Simulation summary

## non-crystalline InGaZnO4 formed by cooling at 270 kelvin per picosecond, O atom (bonded to 2 In and 1 Ga; 3.80 Å from the defect) at an O vacancy (charge 0; the missing O was bonded to 2 In and 1 Ga; nearest metals Ga at 1.7 Å, In at 2.0 Å, In at 2.5 Å, Zn at 2.9 Å and In at 3.0 Å)
LAK on r2SCAN geometries results
remark: such values missed their lab check; a learned potential made the glass
nuclear quadrupole coupling constant C_Q of ¹⁷O: 2.85 MHz